| compound | symmetry | case | theory | remark | result |
|---|---|---|---|---|---|
| tetragonal PbSe2Sr (110) surface | P4/mmm | 9.2 Å thin film | HSE06 | - | mean distance to the nearest neighbour 3.055 Å; distance between the film's outermost nuclei 6.203 Å; shortest distance between two atoms 2.963 Å |
| InTe | - | neutral vacancy on the In sublattice in a sheet, 36-site supercell | r2SCAN | - | height between the outermost atoms 5.734 Å; mean outward shift of the defect site's first shell of neighbours -0.767 Å; largest shift of a host atom 1.354 Å |
| V6CrOsRu4 | Immm | - | r2SCAN | - | calculated band gap 0.00 eV |
| monoclinic CdI4V | C2/m | - | rVV10 | - | formation energy -0.86 eV per atom |
| hexagonal GaTiZn (11-20) surface | P-6m2 | 12.5 Å thin film | rev-vdW-DF2 | - | density of states within about 0.2 eV of the Fermi level 0.593 states/eV per atom |
| orthorhombic MgPd2 (010) surface | Pnma | 8.2 Å thin film | r2SCAN | - | mean distance to the nearest neighbour 2.609 Å; distance between the film's outermost nuclei 6.359 Å; shortest distance between two atoms 2.563 Å |
| Ti4AuSbN2 | P-6m2 | Sn substituting for Sb, 1 in 4 | PET-OMAD-S (machine-learned potential) | - | substitution energy -0.31 eV |
| hexagonal Al9BaFe2 | P6/mmm | - | r²SCAN-L | - | density of states within about 0.4 eV of the Fermi level 0.591 states/eV per atom |
| CaAl2O4 | P21/m | Nb substituting for Al (site 2 of 2), 1 in 8 | HSE06 | doubtful: differences from other cells or methods may come from unequal k-meshes, smearings or other settings | largest spin moment on one atom 1.000 μB |
| HfVGe | P4/nmm | (001) surface, 14.4 Å film | MS0 | - | density of states within about 0.2 eV of the Fermi level 0.949 states/eV per atom |
| Nb6Ni7 | R-3m | (10-11) surface, 4.1 Å film | HSE06 | - | work function 4.04 eV |
| NaCl-type AsIn | - | - | HISS | - | density of states within about 0.4 eV of the Fermi level 0.466 states/eV per atom |
| CsKZnSn | Ama2 | neutral Sn vacancy, 32-atom cell, from the pure elements | r²SCAN+rVV10 | - | formation energy 2.18 eV |
| CuO | P42/mmc | V substituting for Cu, 1 in 16 | PBEsol | - | density of states within about 0.4 eV of the Fermi level 0.611 states/eV per atom; spin polarisation near the Fermi level 5.17 %; net spin moment of the cell 1.533 μB; largest spin moment on one atom 1.115 μB |
| tetragonal CuFeGa2Hf2Ir2 | P-4m2 | Hf-site Zr, doped with 25% zirconium | LDA | doubtful: the cells may differ in a second way, such as a distortion that only some of them made, so their differences needn't come from the stated change | net spin moment of the cell 1.003 μB; largest spin moment on one atom 0.592 μB |
| ScGeTe3 | - | I substituting for Te (next to 3 Ge and 3 Sc) in a sheet, 1 in 12 | HSE06 | - | substitution energy -0.71 eV |
| monoclinic As5Ga6P (100) surface | C2 | 6.0 Å thin film | PBEsol | - | ionization potential 5.10 eV |
| trigonal Fe2Si (11-20) surface | P-3m1 | 5.8 Å thin film | r2SCAN | - | calculated band gap 0.00 eV |
| tetragonal Cu2F2SSeSr2 | P4mm | neutral vacancy on the F sublattice, 32-site supercell | r2SCAN | - | mean outward shift of the defect site's first shell of neighbours 0.023 Å; largest shift of a host atom 0.025 Å |
| RbK3Au2P2 | Pm | neutral Au interstitial, 32-atom cell, from the pure elements | PBEsol | doubtful | formation energy 1.42 eV |
| monoclinic MoSe4Ta | Pm | sheet, 2-layer stack | HSE12s | - | work function 5.76 eV |
| chalcopyrite AlLiTe2 (110) surface | - | 11.2 Å thin film | LAK | - | electron affinity 3.33 eV |
| Ga3AlP3As | Pm | - | r2SCAN | - | lattice constant a 6.400 Å; lattice constant b 3.886 Å; lattice constant c 6.725 Å; density 4.011 g/cm³; mean distance to the nearest neighbour 2.371 Å; β of the conventional cell 90.01 ° |
| tetragonal AuNiPt4 (101) surface | P4/mmm | 10.7 Å thin film | r2SCAN | - | calculated band gap 0.00 eV |
| tetragonal CoNi2Zn | I4/mmm | Co-site Ir, 1 in every 8 substituted | N12 | doubtful: it includes the strain energy of another functional's geometry | substitution energy -0.02 eV |
| La4Al3Ga | C2/m | - | PET-OMAD-S (machine-learned potential) | - | highest zone-centre vibration of the computed cell 301.8 cm⁻¹; energy of mixing from LaAl and LaGa in the Cmcm structure 11.72 meV/atom |
| orthorhombic Ag4AlAu | Cmmm | neutral vacancy on the Ag sublattice (site 1 of 2), 36-atom simulation cell, with respect to the elemental phases | PBEsol | - | formation energy 0.83 eV |
| tetragonal CGe3Si4 | I-42m | - | r2SCAN | - | volume 17.9 Å³ per atom |
| orthorhombic KNaPtTe2 | Cmc2_1 | Te-site Sb (7-fold site), 1 in every 12 substituted | HSE06 | doubtful: it includes the strain energy of another functional's geometry | substitution energy 1.38 eV |
| orthorhombic Pt5Rh6Ta | Cmmm | Pt-site Ag (site 2 of 3), 1 in every 15 substituted | BEEF-vdW | - | density of states within about 0.4 eV of the Fermi level 1.168 states/eV per atom |
| monoclinic BrCl2IMn2 | Cm | neutral vacancy on the I sublattice, 24-atom simulation cell, with respect to the elemental phases | mBEEF | doubtful: it includes the strain energy of another functional's geometry | formation energy 2.47 eV |
| monoclinic AgGaHg2S3Se | Cm | - | PBEsol | - | bulk modulus 62 GPa |